Computed values

C [Fd-3m], H_i, neutral charge state with 1 unpaired electron
functional: PBEsol (partly with r²SCAN force constants) + T-matrix and Boltzmann transport
remark: the same calculation in r2SCAN missed its lab check; leaves out scattering by the defect's spin or reorientation; from a small supercell, whose images affect the defect strongly
κL at 300 K with 1 × 10¹⁷ defects/cm³: 2310 W/(m K)
κL at 300 K with 1 × 10¹⁸ defects/cm³: 2270 W/(m K)
κph (T = 300 K, n_def = 1 × 10¹⁹ cm⁻³): 1980 W/(m K)
lattice thermal conductivity κL (300 K, 1e20 defects/cm³): 1200 W/(m K)
lattice thermal conductivity κL (300 K, 1e21 defects/cm³): 545 W/(m K)

Ga1 N1, B_N, q = +4, B relaxed into a vacancy–B_i-like complex, phonon–electron scattering omitted, n_def = 1 × 10^20 cm^-3, directional avg.
functional: HSE06 (partly with r²SCAN force constants) + T-matrix and Boltzmann transport
remark: the same calculation in r2SCAN missed its lab check on dopants that give free carriers; the defect's scattering is probably a little low; from a small supercell, whose images affect the defect strongly; the force constants are rough
lattice thermal conductivity at 300 K with defect scattering from force-constant changes only: 55.5 W/(m K)

4H-SiC [P63mc], Bi on Si's site, 4H polytype, hexagonal (h) Si site, charge +1, no free-carrier scattering, 1e20 defects/cm³, averaged over directions
functional: PBEsol (partly with r²SCAN force constants) + T-matrix and Boltzmann transport
remark: the same calculation in r2SCAN missed its lab check on dopants that give free carriers; the defect's scattering is probably a little low; from a small supercell, whose images affect the defect strongly
LTC at 300 K with a 20 nm boundary MFP: 25.3 W/(m K)
LTC at 300 K with a 100 nm boundary MFP: 53.8 W/(m K)
LTC at 300 K with a 1000 nm boundary MFP: 81.6 W/(m K)

Ga1 In1 O4 Zn1 [R3m], Fe_In, orientationally averaged, ordered configuration, +2 charge state with 3 unpaired electrons, without scattering by free carriers
functional: HSE06 (partly with r²SCAN force constants) + T-matrix and Boltzmann transport
remark: the same calculation in r2SCAN missed its lab check on dopants that give free carriers; the defect's scattering is probably a little low; leaves out scattering by the defect's spin or reorientation; the change in the bonds probably reaches beyond the atoms calculated; the real, disordered material conducts heat much less well
κL at 300 K with 1 × 10¹⁷ defects/cm³: 25.4 W/(m K)
κL at 300 K with 1 × 10¹⁸ defects/cm³: 25.3 W/(m K)
κph (T = 300 K, n_def = 1 × 10¹⁹ cm⁻³): 24.7 W/(m K)
lattice thermal conductivity κL (300 K, 1e20 defects/cm³): 20.7 W/(m K)
lattice thermal conductivity κL (300 K, 1e21 defects/cm³): 12.0 W/(m K)

As1 Ga1, H_As, q = +2, H relaxed off-site, no electron–phonon scattering, defect density 1e20 cm⁻³
functional: PBEsol (partly with r²SCAN force constants) + T-matrix and Boltzmann transport
remark: the same calculation in r2SCAN missed its lab check on dopants that give free carriers; the defect's scattering is probably a little low; rough, as an atom is too loosely held to be harmonic
lattice thermal conductivity at 300 K with defect scattering from force-constant changes only: 11.5 W/(m K)

In1 P1, H_P, uncharged, H shifted off its lattice site, akin to an interstitial next to a vacancy, 1E20 defects per cm³
functional: PBEsol (partly with r²SCAN force constants) + T-matrix and Boltzmann transport
remark: the same calculation in r2SCAN missed its lab check
LTC at 300 K with a 20 nm boundary MFP: 3.00 W/(m K)
LTC at 300 K with a 100 nm boundary MFP: 5.28 W/(m K)
LTC at 300 K with a 1000 nm boundary MFP: 8.63 W/(m K)

Al1 N1, Pb_Al, 1E20 defects/cc, defect charge +1, free-carrier scattering off
functional: HSE06 (partly with r²SCAN force constants) + T-matrix and Boltzmann transport
remark: the same calculation in r2SCAN missed its lab check on dopants that give free carriers; the defect's scattering is probably a little low; from a small supercell, whose images affect the defect strongly
κL (⊥ c, 300 K): 113 W/(m K)
lattice contribution to the thermal conductivity in the c direction at 300 K: 119 W/(m K)

c-BN, As_N, 1E20 defects/cc, defect charge +2, free-carrier scattering off
functional: r²SCAN + T-matrix and Boltzmann transport
remark: this method missed its lab check on dopants that give free carriers; the defect's scattering is probably a little low; rough, as its electronic state depends on the k-points; the force constants are rough
lattice thermal conductivity at 300 K with defect scattering from force-constant changes only: 267 W/(m K)

β-Si3N4, As_Si, direction-averaged, q = +1, n_def = 1e20 cm⁻³, carrier-phonon scattering not included
functional: PBEsol (partly with r²SCAN force constants) + T-matrix and Boltzmann transport
remark: the same calculation in r2SCAN missed its lab check on dopants that give free carriers; the defect's scattering is probably a little low; this method makes the pure crystal's conductivity far too high
lattice thermal conductivity at 300 K with defect scattering from force-constant changes only: 150 W/(m K)

corundum (Al2O3), Y_Al, defect charge q = 0, n_def = 1 × 10^20 cm^-3, orientation-averaged
functional: PBEsol (partly with r²SCAN force constants) + T-matrix and Boltzmann transport
remark: the same calculation in r2SCAN missed its lab check
LTC at 300 K with a 20 nm boundary MFP: 10.4 W/(m K)
LTC at 300 K with a 100 nm boundary MFP: 15.7 W/(m K)
LTC at 300 K with a 1000 nm boundary MFP: 22.0 W/(m K)

monoclinic HfO2 [P21/c], C on O's site, threefold O site, charge -2, no free-carrier scattering, 1e20 defects/cm³, averaged over directions
functional: HSE06 (partly with r²SCAN force constants) + T-matrix and Boltzmann transport
remark: the same calculation in r2SCAN missed its lab check on dopants that give free carriers; the defect's scattering is probably a little low; the host's anharmonic force constants fit less well than usual
LTC at 300 K with a 20 nm boundary MFP: 4.77 W/(m K)
LTC at 300 K with a 100 nm boundary MFP: 7.08 W/(m K)
LTC at 300 K with a 1000 nm boundary MFP: 9.70 W/(m K)

cubic BAs [F-43m], Co_B, q = -1, 2S = 3, no scattering by free electrons or holes
functional: r²SCAN + T-matrix and Boltzmann transport
remark: this method missed its lab check on dopants that give free carriers; leaves out scattering by the defect's spin or reorientation
κL at 300 K with 1 × 10¹⁷ defects/cm³: 1420 W/(m K)
κL at 300 K with 1 × 10¹⁸ defects/cm³: 1190 W/(m K)
κph (T = 300 K, n_def = 1 × 10¹⁹ cm⁻³): 559 W/(m K)
lattice thermal conductivity κL (300 K, 1e20 defects/cm³): 163 W/(m K)
lattice thermal conductivity κL (300 K, 1e21 defects/cm³): 56.6 W/(m K)

O1 Zn1, Bi_Zn, direction-averaged, q = +1, n_def = 1e20 cm⁻³, carrier-phonon scattering not included
functional: PBEsol (partly with r²SCAN force constants) + T-matrix and Boltzmann transport
remark: the same calculation in r2SCAN missed its lab check on dopants that give free carriers
κ_lat at 300 K with the defects modeled as pure mass disorder: 28.7 W/(m K)

zinc-blende GeSi [F-43m], Sb on Si's site, ordered model, charge +1, no free-carrier scattering
functional: r²SCAN + T-matrix and Boltzmann transport
remark: this method missed its lab check on dopants that give free carriers; the real, disordered material conducts heat much less well
κL at 300 K with 1 × 10¹⁷ defects/cm³: 127 W/(m K)
κL at 300 K with 1 × 10¹⁸ defects/cm³: 122 W/(m K)
κph (T = 300 K, n_def = 1 × 10¹⁹ cm⁻³): 97.6 W/(m K)
lattice thermal conductivity κL (300 K, 1e20 defects/cm³): 52.6 W/(m K)
lattice thermal conductivity κL (300 K, 1e21 defects/cm³): 19.6 W/(m K)

bixbyite In2O3 [Ia-3], vacancy on the In sublattice, In position of site symmetry S6, defect charge -3, defect density 1E20/cm³, electron-phonon scattering not included
functional: HSE06 (partly with r²SCAN force constants) + T-matrix and Boltzmann transport
remark: the same calculation in r2SCAN missed its lab check on dopants that give free carriers; the defect's scattering is probably a little low; a lower structure may have been missed; this charge state may not be the stable one
LTC at 300 K with a 20 nm boundary MFP: 3.15 W/(m K)
LTC at 300 K with a 100 nm boundary MFP: 4.69 W/(m K)
LTC at 300 K with a 1000 nm boundary MFP: 7.24 W/(m K)

Al1 As1, Mg_Al, 1E20 defects/cc, defect charge -1, free-carrier scattering off
functional: r²SCAN + T-matrix and Boltzmann transport
remark: this method missed its lab check on dopants that give free carriers; the defect's scattering is probably a little low
LTC at 300 K with a 20 nm boundary MFP: 7.72 W/(m K)
LTC at 300 K with a 100 nm boundary MFP: 18.0 W/(m K)
LTC at 300 K with a 1000 nm boundary MFP: 36.8 W/(m K)

alpha-Ga2O3, Fe_i, charge state +2, 4 unpaired electrons, free-carrier scattering neglected, defect concentration 1 × 10²⁰ cm⁻³, directionally averaged
functional: r²SCAN + T-matrix and Boltzmann transport
remark: this method missed its lab check on dopants that give free carriers; the defect's scattering is probably a little low; leaves out scattering by the defect's spin or reorientation
LTC at 300 K with a 20 nm boundary MFP: 4.92 W/(m K)
LTC at 300 K with a 100 nm boundary MFP: 7.07 W/(m K)
LTC at 300 K with a 1000 nm boundary MFP: 10.2 W/(m K)

zincblende BP, W_B, defect conc. 1E20/cm3, q = +1, 2 unpaired e⁻, excl. free-carrier scattering
functional: PBEsol (partly with r²SCAN force constants) + T-matrix and Boltzmann transport
remark: the same calculation in r2SCAN missed its lab check on dopants that give free carriers; leaves out scattering by the defect's spin or reorientation; from a small supercell, whose images affect the defect strongly
κ_lat at 300 K with the defects modeled as pure mass disorder: 123 W/(m K)
lattice thermal conductivity at 300 K with defect scattering from force-constant changes only: 176 W/(m K)

diamond cubic Si [Fd-3m], Ta on Si's site, neutral, 1 unpaired electron
functional: r²SCAN + T-matrix and Boltzmann transport
remark: this method missed its lab check; leaves out scattering by the defect's spin or reorientation; rough, as it's largely extrapolated to long waves; rough, as its electronic state depends on the k-points; sensitive to a small gap between the defect's levels
lattice thermal conductivity κL (300 K, 1e21 defects/cm³): 13.9 W/(m K)

As1 In1, C_As, charge state -1, free-carrier scattering neglected
functional: r²SCAN + T-matrix and Boltzmann transport
remark: this method missed its lab check on dopants that give free carriers; the defect's scattering is probably a little low; the host's gap nearly or wholly closes in this functional
κL at 300 K with 1 × 10¹⁷ defects/cm³: 24.2 W/(m K)
κL at 300 K with 1 × 10¹⁸ defects/cm³: 24.1 W/(m K)
κph (T = 300 K, n_def = 1 × 10¹⁹ cm⁻³): 23.1 W/(m K)
lattice thermal conductivity κL (300 K, 1e20 defects/cm³): 17.9 W/(m K)
lattice thermal conductivity κL (300 K, 1e21 defects/cm³): 9.06 W/(m K)